| Formula | System | Theory | Result |
|---|---|---|---|
| ligand-exchange pathway from IrCl(CO)₃ + SiH(CH₃)₃ to IrH(CO)₃ + SiCl(CH₃)₃ in the gas phase | - | ωB97X-D3(BJ) | r(Ir–Cl) of the reacting bond in the first reactant 2.33 Å; MBO of the reacting Ir–Cl bond in reactant 1 0.75; atomic charge of Ir in the first reactant from Hirshfeld population analysis 0.00 e; second reactant's reacting Si–H bond length 1.49 Å; BO_Mayer(Si–H) of the reacting bond in reactant 2 0.94; Hirshfeld charge on Si in the second reactant 0.36 e |
| the transition state of the gas-phase protolysis IrCl3 + HN(CH3)2 → Ir(N(CH3)2)Cl2 + HCl | triplet path | ωB97X-D3(BJ) | breaking Ir–Cl bond length 2.52 Å; Ir-Cl Mayer bond order (breaking bond) 0.38; breaking H–N bond length 1.85 Å; H-N Mayer bond order (breaking bond) 0.09; interatomic distance R(Ir-N) of the incipient bond 1.93 Å; Mayer bond order (MBO) of the Ir–N bond being formed 0.97 |
| ligand-exchange pathway from IrCl₃ + AlH(CH₃)₂ to IrHCl₂ + Al(CH₃)₂Cl in the gas phase | - | ωB97X-D3(BJ) | r(Ir–Cl) of the reacting bond in the first reactant 2.18 Å; MBO of the reacting Ir–Cl bond in reactant 1 1.14; atomic charge of Ir in the first reactant from Hirshfeld population analysis 0.28 e; second reactant's reacting Al–H bond length 1.59 Å; BO_Mayer(Al–H) of the reacting bond in reactant 2 0.94; Hirshfeld charge on Al in the second reactant 0.55 e |